monoclinic IGZO (No. 10), gallium-site silicon, Ga and Zn ordered in rows, charge +1, atom: O with 1 Si at 1.64 Å and 2 Zn at 2.04 Å, 1.6 Å from the defect by r2SCAN ΔSCF (remark: such values missed their lab check) => O 1s core-level shift relative to the same site in the perfect crystal 0.90 eV, O 1s BE shift referenced to the mean over O sites in the pristine host 0.97 eV, O 1s BE shift due to initial-state effects, relative to the same lattice site in the pristine bulk 0.48 eV, final-state contribution to the O 1s core-level shift relative to the same site in the perfect crystal 0.42 eV
a-In2O3, O atom (of a hydroxyl; neighbours In at 2.17 Å (which has 5 O), In at 2.19 Å (5 O), In at 2.61 Å (6 O); H at 0.971 Å; 0.97 Å from the defect) at an O vacancy holding two H (charge +2; as one H on metal and a hydroxyl; the missing O was bonded to 4 In; nearest metals In at 1.9 Å, In at 2.2 Å, In at 2.3 Å, In at 2.5 Å and In at 3.7 Å) by HSE06 ΔSCF on r2SCAN geometries (remark: a learned potential made the glass; without the cell's charged background, about 0.2 eV higher per unit of positive charge) => O 1s binding energy relative to the average for oxygen in the defect-free film 2.36 eV
hydroxylated monoclinic HfO2(001), with 7.6 bridging OH per nm², O atom (in ClMoO2; bonded to Mo) of the adsorbed product of the step O-H* + MoO2Cl2 → O-MoO2Cl* + HCl, coverage 0.95 per nm² by HSE06 ΔSCF on r2SCAN+rVV10 geometries (remark: not checked against measurements; the product may have lower forms) => O 1s core-electron binding energy shift (ΔCEBE) relative to O bound to Mo in an isolated MoO2Cl2 molecule -2.56 eV
hydroxylated α-Al2O3(0001), with 15.3 bridging OH per nm², O atom (in C3H8AlO2; bonded to H and Al) of the adsorbed product of the step O-AlMe(OiPr)* + H2O → O-Al(OH)(OiPr)* + CH4 (earlier: AlMe2(OiPr) monomer binds at O-H and loses Me as CH4), coverage 0.73 per nm² by PBEsol ΔSCF on r2SCAN+rVV10 geometries (remark: not checked against measurements; the product may have lower forms) => shift in O 1s core ionisation energy relative to oxygen attached to 2 H in H2O gas -4.57 eV
a-Ga2O3, O atom (of a hydroxyl; neighbours Ga at 1.88 Å (which has 5 O), Ga at 1.92 Å (5 O); H at 1.012 Å; 1.01 Å from the defect) at interstitial H (charge -1; as a hydroxyl; nearest metals Ga at 2.0 Å, Ga at 2.5 Å, Ga at 2.5 Å, Ga at 3.1 Å and Ga at 3.7 Å) by LAK ΔSCF on r2SCAN geometries (remark: a learned potential made the glass; metals trap two of the electrons, and in HSE06 such forms are almost never as stable as charge +1; without the cell's charged background, about 0.2 eV higher per unit of positive charge) => O 1s binding energy relative to the average for oxygen in the defect-free film -0.07 eV
amorphous indium gallium zinc oxide with an atomic ratio of In:Ga:Zn = 3:1:2, O atom (neighbours Ga at 1.88 Å (which has 4 O), In at 2.20 Å (5 O), In at 2.25 Å (6 O), In at 2.33 Å (5 O); 2.71 Å from the defect) at an O vacancy holding one H (charge +1; as H on metal; the missing O was bonded to 3 In; nearest metals In at 2.0 Å, In at 2.0 Å, In at 2.2 Å, Ga at 3.5 Å and Zn at 3.7 Å) by r2SCAN ΔSCF (remark: not checked against measurements; a learned potential made the glass; without the cell's charged background, about 0.2 eV higher per unit of positive charge) => O 1s binding energy relative to the average for oxygen in the defect-free film 0.71 eV
hexagonal lanthanum oxide (No. 164), lanthanum-site titanium, charge +1, atom: O with 1 Ti at 1.83 Å and 3 La at 2.43 Å, 1.8 Å from the defect by r2SCAN ΔSCF (remark: such values missed their lab check) => O 1s core-level shift relative to the same site in the perfect crystal 1.33 eV, O 1s BE shift referenced to the mean over O sites in the pristine host 1.46 eV, O 1s BE shift due to initial-state effects, relative to the same lattice site in the pristine bulk 1.23 eV, final-state contribution to the O 1s core-level shift relative to the same site in the perfect crystal 0.10 eV
amorphous indium gallium zinc oxide with an atomic ratio of In:Ga:Zn = 4:2:3, O atom (neighbours Ga at 1.86 Å (which has 4 O), In at 2.18 Å (6 O), In at 2.18 Å (6 O)), melt-quench model no. 5, without defects by r2SCAN ΔSCF (remark: not checked against measurements; a learned potential made the glass) => O 1s binding energy relative to the average for oxygen in the defect-free film 0.22 eV
SiO2 film on the Si(110) substrate, O atom (bonded to 1 H at 0.99 Å and 2 Si at 1.74 to 1.88 Å; bonded to the added H; 1.0 Å into the amorphous SiO2 from the interface) at interstitial H (charge +1; 1.3 Å into the amorphous SiO2 from the interface) in a stack by PBEsol ΔSCF on HSE06 geometries (remark: atoms' shifts narrowly missed their lab check; one small model of the interface) => O 1s BE shift (reference: mean peak position inside the amorphous SiO2, defect absent) 1.85 eV, oxygen 1s chemical shift excluding final-state screening, referred to the average photoemission line inside the amorphous SiO2 film without the defect 2.80 eV, final-state relaxation component of the oxygen 1s photoemission shift from the average line inside the amorphous SiO2 before the defect is introduced -0.95 eV
dried amorphous SiO2, with strained, exposed Si and 1.4 free OH per nm², O atom (in C3H6O; bonded to C, and to Si of the surface) of reacted acetone (inserted into a surface Si-O bond), coverage 0.69 per nm² by HSE06 ΔSCF on r2SCAN+rVV10 geometries (remark: not checked against measurements; one small patch, and a learned potential made the glass; the surface is metastable, as it has a lower form; other products may be lower) => core-level O 1s binding-energy shift (relative to O bonded to C in gaseous acetone) 0.12 eV
zinc oxide, oxygen-site nitrogen neighboring zinc-site silicon, charge +1, atom: O with 1 Si at 1.69 Å and 3 Zn at 2.09 to 2.14 Å, 1.7 Å from the defect by PBEsol ΔSCF on r2SCAN geometries (remark: such values missed their lab check) => binding-energy shift of the O 1s photoemission peak from its position in the defect-free material 1.41 eV
HfO2/SiO2/Si(001) stack with La doping in the dielectric, O atom (bonded to 1 Si at 1.64 Å and 2 Hf at 2.14 to 2.16 Å; 0.4 Å into the amorphous SiO2 from the SiO2/HfO2 interface nearest the channel's upper face) in a stack by r2SCAN ΔSCF on HSE06 geometries (remark: atoms' shifts narrowly missed their lab check; one small model of the interface) => shift in oxygen 1s binding energy from the average for atoms inside the amorphous SiO2 layer atop the channel -0.50 eV
amorphous InGaZnO4 with an amorphous Al2O3 overlayer, O atom (bonded to 1 Ga at 1.81 Å, 1 Zn at 1.88 Å and 1 In at 2.16 Å; 1.7 Å into the amorphous InGaZnO4 from the interface) in a stack by r2SCAN ΔSCF on HSE06 geometries (remark: atoms' shifts narrowly missed their lab check; one small model of the interface) => ΔBE(O 1s) vs. the amorphous InGaZnO4 interior mean -0.64 eV
amorphous HfO2 on monolayer WSe2, O atom (bonded to 1 H at 0.97 Å and 1 Hf at 1.92 Å with an angle of 131°; 1.2 Å into the amorphous HfO2 from the interface) in a stack by PBEsol ΔSCF on HSE06+D3(BJ) geometries (remark: atoms' shifts narrowly missed their lab check; one small model of the interface) => ΔBE(O 1s) vs. the amorphous HfO2 interior mean -0.20 eV, initial-state contribution to the O 1s core-level shift relative to the mean line inside the amorphous HfO2 -0.76 eV, O 1s binding-energy shift due to final-state effects (reference: average line inside the amorphous HfO2 film) 0.56 eV
monoclinic zirconia (No. 14), oxygen–zirconium divacancy, charge -2, on the O site with 3 Zr at 2.05 to 2.16 Å, atom: O with 2 Zr at 1.94 to 2.02 Å, 2.1 Å from the defect by HSE06 ΔSCF on r2SCAN geometries (remark: such values missed their lab check) => O 1s core-level shift relative to the same site in the perfect crystal -1.28 eV, O 1s BE shift referenced to the mean over O sites in the pristine host -1.53 eV
amorphous InGa3Zn2O8 with an amorphous HfO2 overlayer, O atom (bonded to 1 Zn at 1.99 Å and 2 Hf at 1.99 to 2.14 Å; at the interface) in a stack by PBEsol ΔSCF on HSE06 geometries (remark: atoms' shifts narrowly missed their lab check; one small model of the interface) => ΔBE(O 1s) vs. the amorphous InGa3Zn2O8 interior mean -0.77 eV, initial-state contribution to the O 1s core-level shift relative to the mean line inside the amorphous InGa3Zn2O8 -0.72 eV, O 1s binding-energy shift due to final-state effects (reference: average line inside the amorphous InGa3Zn2O8 film) -0.05 eV
Al2O3/In-terminated InAs(001), O atom (bonded to 1 Al at 1.80 Å and 2 In at 2.05 to 2.13 Å; 0.2 Å into the InAs from the interface) in a stack by r2SCAN ΔSCF on HSE06 geometries (remark: atoms' shifts narrowly missed their lab check; one small model of the interface; includes this model's interface dipole) => ΔBE(O 1s) vs. the amorphous Al2O3 interior mean -1.33 eV
amorphous SiO2 with an amorphous ZrO2 overlayer, O atom (bonded to 1 Si at 1.62 Å and 2 Zr at 2.18 to 2.23 Å; 0.6 Å into the amorphous SiO2 from the interface) in a stack by HSE06 ΔSCF (remark: atoms' shifts narrowly missed their lab check; one small model of the interface; includes this model's interface dipole) => ΔBE(O 1s) vs. the amorphous ZrO2 interior mean 0.89 eV
SiO2 on the {0001} faces of 4H-SiC (structural model 3), O atom (bonded to 2 Si at 1.61 to 1.66 Å with an angle of 145°; 3.6 Å from the defect's centre; 1.6 Å into the amorphous SiO2 from the interface at the C face (000-1) of 4H-SiC) at interstitial C (charge 0; 0.4 Å into the amorphous SiO2 from the interface at the C face (000-1) of 4H-SiC) in a stack by PBEsol ΔSCF on HSE06 geometries (remark: atoms' shifts narrowly missed their lab check; one small model of the interface; a lower structure may be missing) => O 1s BE shift (reference: mean peak position inside the amorphous SiO2, defect absent) -1.23 eV, oxygen 1s chemical shift excluding final-state screening, referred to the average photoemission line inside the amorphous SiO2 film without the defect -0.52 eV, final-state relaxation component of the oxygen 1s photoemission shift from the average line inside the amorphous SiO2 before the defect is introduced -0.71 eV
Si(100)-(2×1), with one OH and one H on each dimer, and every OH on the same side of the row, O atom (in C2HF3O2; bonded to H and C) of reacted CF3COOH (inserted into a surface Si-Si bond), coverage 0.85 per nm² by HSE06 ΔSCF on r2SCAN+rVV10 geometries (remark: not checked against measurements; other products may be lower) => O 1s core-level shift with respect to the O atom bound to H and C in gaseous CF3COOH -3.64 eV
amorphous indium gallium zinc oxide with an atomic ratio of In:Ga:Zn = 1:2:1, O atom (neighbours Ga at 1.85 Å (which has 4 O), Ga at 1.85 Å (4 O), Ga at 2.04 Å (6 O); 2.68 Å from the defect) at an O vacancy (charge +2; the missing O was bonded to 2 In and 1 Ga; nearest metals In at 2.4 Å, Ga at 2.6 Å, Ga at 2.8 Å, In at 3.0 Å and Ga at 3.2 Å) by LAK ΔSCF on r2SCAN geometries (remark: not checked against measurements; a learned potential made the glass; without the cell's charged background, about 0.2 eV higher per unit of positive charge) => O 1s binding energy relative to the average for oxygen in the defect-free film 0.65 eV
amorphous indium gallium zinc oxide with an atomic ratio of In:Ga:Zn = 5:1:6, random atom, no defects introduced by LAK ΔSCF on r2SCAN geometries (remark: not checked against measurements; a learned potential made the glass) => relative O 1s binding energy (O mean in the defect-free film set to zero), mean across the 5 sites with 1 In + 3 Zn coordination 0.14 eV, Zn 2p BE shift vs. the defect-free film's Zn mean (average of 8 sites) -0.06 eV, Zn 2p BE shift vs. the defect-free film's Zn mean (lowest of 8 sites) -0.28 eV, shift in Zn 2p core-electron binding energy (ΔCEBE) from the Zn average of the film without defects, maximum of 8 sites 0.37 eV, 1-standard-deviation spread of the Zn 2p XPS chemical shift over 8 sites 0.21 eV, site-averaged Zn 2p CLS in 4-fold oxygen coordination (5 sites, site BE minus mean Zn BE in the defect-free film) -0.05 eV
amorphous indium gallium zinc oxide with an atomic ratio of In:Ga:Zn = 2:1:2, O atom (neighbours Ga at 1.91 Å (which has 5 O), Zn at 1.94 Å (4 O), In at 2.07 Å (6 O)), melt-quench model no. 1, without defects by HSE06 ΔSCF on r2SCAN geometries (remark: not checked against measurements; a learned potential made the glass) => O 1s binding energy relative to the average for oxygen in the defect-free film -0.23 eV
amorphous InGaZnO4 with an amorphous SiO2 overlayer, O atom (bonded to 1 H at 0.98 Å, 1 Zn at 2.09 Å and 2 In at 2.23 to 2.26 Å; bonded to the added H; 2.5 Å into the amorphous InGaZnO4 from the interface) at a Ga vacancy with added H (charge -2; 2.9 Å into the amorphous InGaZnO4 from the interface) in a stack by HSE06 ΔSCF (remark: atoms' shifts narrowly missed their lab check; one small model of the interface; includes a wider rearrangement of the stack) => O 1s core-level shift relative to the same atom in the defect-free structure 0.59 eV
amorphous HfO2 on amorphous Al2O3, O atom (bonded to 1 Al at 1.80 Å and 2 Hf at 2.01 to 2.27 Å; 4.9 Å from the defect's centre; 1.6 Å into the amorphous HfO2 from the interface) at an O vacancy (charge 0; 1.0 Å into the amorphous Al2O3 from the interface) in a stack by r2SCAN ΔSCF on HSE06 geometries (remark: atoms' shifts narrowly missed their lab check; one small model of the interface) => O 1s BE shift (reference: mean peak position inside the amorphous HfO2, defect absent) 0.04 eV
amorphous indium gallium zinc oxide with an atomic ratio of In:Ga:Zn = 10:1:1, O atom (neighbours Ga at 1.87 Å (which has 4 O), In at 2.09 Å (5 O), In at 2.10 Å (4 O); 2.35 Å from the defect) at an O vacancy (charge 0; the missing O was bonded to 3 In; nearest metals In at 1.7 Å, In at 2.1 Å, In at 2.1 Å, In at 3.1 Å and In at 3.6 Å) by HSE06 ΔSCF on r2SCAN geometries (remark: not checked against measurements; a learned potential made the glass) => O 1s binding energy relative to the average for oxygen in the defect-free film 0.18 eV
amorphous indium gallium zinc oxide with an atomic ratio of In:Ga:Zn = 3:1:1, O atom (of a hydroxyl; neighbours Ga at 2.04 Å (which has 5 O), In at 2.28 Å (5 O), In at 2.34 Å (6 O); H at 0.979 Å; 0.98 Å from the defect) at interstitial H (charge +1; as a hydroxyl; nearest metals Ga at 2.5 Å, Zn at 2.6 Å, In at 2.7 Å, In at 2.9 Å and In at 3.1 Å) by LAK ΔSCF on r2SCAN geometries (remark: a learned potential made the glass; without the cell's charged background, about 0.2 eV higher per unit of positive charge) => O 1s binding energy relative to the average for oxygen in the defect-free film 2.16 eV
bare Mo(110) surface, O atom (bonded to C, and to 2 Mo of the surface) of intact adsorbed HCOOH, areal coverage of 0.89 per square nanometer by RPBE ΔSCF on r2SCAN+rVV10 geometries (remark: not checked against measurements) => ΔBE(O 1s) vs. O bonded to C in HCOOH(g) (adsorbate-free surface work function Φ added) -3.01 eV
amorphous In-Zn oxide (In:Zn = 1:2), O atom (neighbours Zn at 1.90 Å (which has 4 O), Zn at 2.01 Å (5 O), In at 2.10 Å (5 O)), defect-free, quenched sample 1 by HSE06 ΔSCF on r2SCAN geometries (remark: not checked against measurements; a learned potential made the glass) => O 1s binding energy relative to the average for oxygen in the defect-free film -0.43 eV
Ti3AlC(001)/m-HfO2(001)/Ti3AlC(001) MIM structure, O atom (bonded to 2 Hf at 2.02 to 2.04 Å and 1 La at 2.45 Å; bonded to the added La; 4.9 Å into the monoclinic HfO2(001) from the electrode's outer plane) at La on Hf's site (2.8 Å into the monoclinic HfO2(001) from the electrode's outer plane) in a stack by PBEsol ΔSCF on r2SCAN geometries (remark: atoms' shifts narrowly missed their lab check; one small model of the interface; the stack's own moments are left out; the shift's zero is unsure by a few tenths of an eV) => O 1s core-level shift relative to the mean binding energy 3 to 5.5 Å from the metal in defect-free monoclinic HfO2(001) -0.61 eV, initial-state binding-energy shift ΔE_init of O 1s w.r.t. the site average in pristine m-HfO2(001) at a distance of 3 to 5.5 Å from the metal -0.60 eV, final-state relaxation contribution to the O 1s binding energy shift relative to the average for atoms 3 to 5.5 Å from the metal in pristine monoclinic HfO2(001) -0.01 eV
TiN(001)/a-HfO2/TiN(001) stack with 5.2 extra O atoms per nm², O atom (bonded to 3 Hf at 1.99 to 2.15 Å; 4.1 Å into the amorphous HfO2 from the electrode's outer plane) in a stack by PBEsol ΔSCF on r2SCAN geometries (remark: atoms' shifts narrowly missed their lab check; one small model of the interface; the stack has a lower, rebuilt form; the shift's zero is unsure by a few tenths of an eV) => core-level shift (CLS) of O 1s from its mean binding energy in amorphous HfO2 between 3 and 5.5 Å from the metal -0.41 eV, initial-state contribution to the O 1s core-level shift relative to the mean line in the amorphous HfO2 at 3 to 5.5 Å from the metal -0.42 eV, core-hole screening contribution to the O 1s shift with respect to the average line in the amorphous HfO2 between 3 and 5.5 Å from the metal 0.01 eV
amorphous InGaZn4O7 with an amorphous Al2O3 overlayer, O atom (bonded to 1 H at 0.97 Å, 1 Al at 1.80 Å and 1 Zn at 2.01 Å; bonded to the added H; 0.1 Å into the amorphous InGaZn4O7 from the interface) at C on O's site with added H (charge 0; spin moment 1 μB; 1.4 Å into the amorphous InGaZn4O7 from the interface) in a stack by r2SCAN ΔSCF on HSE06 geometries (remark: atoms' shifts narrowly missed their lab check; one small model of the interface; the mean of any spin-split line; includes a wider rearrangement of the stack; a lower structure may be missing) => O 1s BE shift (reference: mean peak position inside the amorphous InGaZn4O7, defect absent) 2.38 eV